First-principles data

Q: What does optB88-vdW on rev-vdW-DF2 geometries give for an ordered monolayer of the carboxylic acid C7H5F9O2 (R-COOH → RCOO* + ½ H2, R = 1H,1H,2H,2H-perfluorohexyl) on bare Rh(111) surface (2.68 molecules/nm², 1 per cell) (remark: not checked against measurements)?
A: The per-molecule reaction energy ΔEr (from the uncoated surface and gaseous reactant, ΔEr < 0 favorable) is -1.57 eV.

Q: What does r2SCAN+rVV10 on rev-vdW-DF2 geometries give for an ordered monolayer of the thiol C11H25NS (R-SH → RS* + H*, R = 11-aminoundecyl, H* on a surface anion) on clean (10-10) facet of AlN (4.32 molecules/nm², 2 per cell) (remark: not checked against measurements)?
A: The per-molecule reaction energy ΔEr (from the uncoated surface and gaseous reactant, ΔEr < 0 favorable) is -4.09 eV.

Task: estimate the optB88-vdW on rev-vdW-DF2 geometries result for an ordered monolayer of the alkyne C14H26 (R-C≡CH → RCC* + ½ H2, R = dodecyl) on bare RuAl(110) (3.19 molecules per nm², 2 per cell) (remark: not checked against measurements; r2SCAN+rVV10's magnetism here may be an artefact).
Answer: per-molecule reaction energy ΔEr (from the uncoated surface and gaseous reactant, ΔEr < 0 favorable) -3.30 eV

Task: estimate the rev-vdW-DF2 result for an ordered monolayer of the alkene C8H8 (Si-H* + R-CH=CH2 → Si-CH2CH2R*, R = phenyl) on H-terminated Si(110) (one H per surface Si atom) (3.19 molecules/nm², 2 per cell) (remark: not checked against measurements).
Answer: per-molecule reaction energy ΔEr (from the uncoated surface and gaseous reactant, ΔEr < 0 favorable) -1.56 eV and area-normalized reaction energy with respect to the uncoated substrate and the vapor (negative values favorable) -5.0 eV/nm²

Q: What does r2SCAN+rVV10 on rev-vdW-DF2 geometries give for an ordered monolayer of the carboxylic acid C13H23F3O2 (R-COOH → RCOO* + ½ H2, R = 12,12,12-trifluorododecyl) on bare Ta(110) surface (4.35 molecules/nm², 1 per cell) (remark: not checked against measurements; a carboxylate has bent over, and binds through its carbon too)?
A: The per-molecule reaction energy ΔEr (from the uncoated surface and gaseous reactant, ΔEr < 0 favorable) is -4.73 eV.

Q: What does optB88-vdW on rev-vdW-DF2 geometries give for an ordered monolayer of the carboxylic acid C12H24O3 (R-COOH → RCOO* + H*, R = 11-hydroxyundecyl, H* on a surface anion) on pristine (110) surface of rutile TiO2 (2.61 molecules/nm², 1 per cell) (remark: not checked against measurements; sensitive to the slab's thickness)?
A: The per-molecule reaction energy ΔEr (from the uncoated surface and gaseous reactant, ΔEr < 0 favorable) is -3.06 eV.

Q: What does rev-vdW-DF2 give for an ordered monolayer of the thiol C11H25NS (R-SH → RS* + H*, R = 11-aminoundecyl, H* on a surface anion) on pristine (110) surface of rutile SnO2 (4.66 molecules/nm², 2 per cell) (remark: not checked against measurements; sensitive to the slab's thickness)?
A: The per-molecule reaction energy ΔEr (from the uncoated surface and gaseous reactant, ΔEr < 0 favorable) is -2.16 eV and the area-normalized reaction energy with respect to the uncoated substrate and the vapor (negative values favorable) is -10.1 eV/nm².

Task: estimate the optB88-vdW on rev-vdW-DF2 geometries result for an ordered monolayer of the thiol C18H38S (R-SH → RS* + H*, R = octadecyl, H* on a surface anion) on bare hexagonal La2O3(0001) (4.99 molecules/nm², 2 per cell) (remark: not checked against measurements; includes a rearrangement of the surface).
Answer: per-molecule reaction energy ΔEr (from the uncoated surface and gaseous reactant, ΔEr < 0 favorable) -2.58 eV

Task: estimate the rev-vdW-DF2 result for an ordered monolayer of the phosphonic acid C12H11O3P (R-PO(OH)2 → RPO3H* + H*, R = biphenyl-4-yl, H* on a surface anion) on clean (10-10) facet of GaN (2.43 molecules/nm², 2 per cell) (remark: not checked against measurements; protons moved, so the layer isn't quite the equation's product).
Answer: per-molecule reaction energy ΔEr (from the uncoated surface and gaseous reactant, ΔEr < 0 favorable) -5.52 eV and area-normalized reaction energy with respect to the uncoated substrate and the vapor (negative values favorable) -13.4 eV/nm²

Task: estimate the BEEF-vdW on rev-vdW-DF2 geometries result for an ordered monolayer of the alkyne C6H10 (R-C≡CH → RCC* + ½ H2, R = butyl) on bare Al(111) surface (3.63 molecules/nm², 1 per cell) (remark: not checked against measurements; a thicker slab binds a little more weakly).
Answer: per-molecule reaction energy ΔEr (from the uncoated surface and gaseous reactant, ΔEr < 0 favorable) -0.62 eV

Task: estimate the r2SCAN+rVV10 on rev-vdW-DF2 geometries result for an ordered monolayer of the carboxylic acid C7H6O2 (R-COOH → RCOO* + H*, R = phenyl, H* on a surface anion) on pristine (110) surface of rutile GeO2 (2.8 molecules/nm², 1 per cell) (remark: not checked against measurements; sensitive to the slab's thickness).
Answer: per-molecule reaction energy ΔEr (from the uncoated surface and gaseous reactant, ΔEr < 0 favorable) -2.61 eV